According to r²SCAN, actinium beryllium zirconium nitride (AcBeZrN3) (P21/m, #11) has a Be-site Vzz of -0.47 ×10²¹ V/m², a ηQ(Be) of 0.11, a magnitude of the Be quadrupole coupling constant of 0.604 MHz, a highest NQR transition frequency for Be of 0.303 MHz, an Ac-site Vzz of -43.6 ×10²¹ V/m² and a ηQ(Ac) of 0.36.
At the r2SCAN+rVV10 level, SnSbAsSe (R3m) shows an occupied Sb 5p band center relative to the valence band maximum of -2.84 eV, an As 4s electron count per atom (filled states) of 1.8, an occupied As 4s band center relative to the valence band maximum of -10.24 eV, an As 4p electron count per atom (filled states) of 3.4, an occupied As 4p band center relative to the valence band maximum of -2.69 eV and a Se 4p electron count per atom (filled states) of 4.4.
According to r²SCAN, LuPtGe (Pnma) has a 5d-projected local density of states at the Fermi level per eV per lutetium atom of 0.42, a 4f-projected local density of states at the Fermi level per eV per lutetium atom of 0.002, a 5d-projected local density of states at the Fermi level per eV per platinum atom of 0.20, a 4s-projected local density of states at the Fermi level per eV per germanium atom of 0.023 and a 4p-projected local density of states at the Fermi level per eV per germanium atom of 0.31.
According to r²SCAN, ScNi12Sn3 intermetallic (P4/mmm, #123) has a mean Bader effective charge QB of Sc of 1.51 e, a mean Bader effective charge QB of Ni of -0.27 e and a mean Bader effective charge QB of Sn of 0.57 e.
According to r²SCAN, La2Co3 intermetallic (Cmce, #64) has an abs. cross section per particle volume (small sphere in water, 400–700 nm) of 12 μm²/μm³ and an abs. cross section per particle volume (small sphere in water, 700–1350 nm) of 4.1 μm²/μm³.
According to r²SCAN, Fe17Ni12 intermetallic (I-43m, #217) has a m(Ni) of 0.87 μB.
According to r²SCAN, CsCeO(AsO4) (C2/c, #15) has a hole effective mass along [001] of 0.73 m₀, an effective mass of holes normal to the (100) plane of 17 m₀ and a hole effective mass along b of 18 m₀.
According to r2SCAN+U, pyrochlore Er2V2O7 has an average electron effective mass of 0.60 m₀.
At the r²SCAN level, Ag2Au2Zn5 intermetallic (C2/m, #12) shows an Ag-site Vzz of 3.24 ×10²¹ V/m² and a ηQ(Ag) of 0.52.
According to r²SCAN, TiNbSnB (P-6m2) has a D(EF) with spin-orbit interaction of 0.35 per eV per atom.
According to r²SCAN, Ti2Cu3Al intermetallic (P63/mmc, #194) has a second-order elastic constant C11 of 250 GPa, a second-order elastic constant C12 of 93.8 GPa, a second-order elastic constant C13 of 82.2 GPa, a second-order elastic constant C33 of 247 GPa and a second-order elastic constant C44 of 66.3 GPa.
At the r²SCAN level, ν-dysprosium borate shows an average electron effective mass of 2.50 m₀.